[RPBE on rescaled PBEsol geometries] titanium(III) nitride (Fm-3m, no. 225), close-packed B-type step (triangular microfacet) on the N-terminated (111) surface, 1 ML high, unreconstructed (remark: the same calculation in r2SCAN+rVV10 missed its lab check; a single point with large forces left, so relaxing it would change the energy; may include a rearrangement that the flat terrace's cell can't make; the unreconstructed terrace may be unstable against steps): isolated-ledge energy per unit length extrapolated from vicinal surfaces with 6.0–13.8 Å wide terraces = -205.4 meV/Å